Computed values

[HSE06 + SOC] B1 YP: undoped carriers of each sign (300 K) = 1.4e+20 per cm³, undoped carriers of each sign (600 K) = 1.6e+20 per cm³, undoped carriers of each sign (900 K) = 1.8e+20 per cm³
[r2SCAN + SOC] LiBO2 (I-42d), valence-band holes: Seebeck coefficient at 300 K (doping 1e+18 per cm³) = 692 μV/K, Seebeck coefficient at 300 K (doping 1e+19 per cm³) = 495 μV/K, Seebeck coefficient at 300 K (doping 1e+20 per cm³) = 300 μV/K, Seebeck coefficient at 300 K (doping 1e+21 per cm³) = 133 μV/K
[DFT (r2SCAN)] Y2MgGeO6 (R-3): highest phonon frequency = 748 cm-1, mean phonon frequency = 365 cm-1, Debye temperature of the mean phonon frequency = 699 K, widest phonon gap = 31 cm-1, zero point energy = 67.8 meV/atom, isochoric specific heat at 298 K = 0.508 J/(g K)
[DFT (r2SCAN)] Ta2BaO6 (Pbam): rms displacement along one axis at 0 K (Ba) = 0.040 Å, rms displacement along one axis at 0 K (Ta) = 0.027 Å, rms displacement along one axis at 0 K (O) = 0.057 Å